Calculated properties

Formula  Symmetry  Case  Functional  Result
Fe2 Mn5 S8  Pm, No. 6  -  DFT-r2SCAN  ρ 3.31 g/cm³; E_compound − E_competing phases 28 meV atom⁻¹; cohesive energy Ec 4.18 eV atom⁻¹
Al1 F4 Li1  I41md, No. 109  -  DFT-r2SCAN  mean atomic volume 9.4 Å3/atom
CaNi5Si3  Cmcm  compare: mixture  PBE against the same mixture  energy above the competing phase assemblage with the Perdew-Burke-Ernzerhof functional -16 meV atom⁻¹
Ga6 Ni1 Pt6 Sc4  Im-3m, No. 229  -  DFT-r2SCAN  heat of formation -1.00 eV atom⁻¹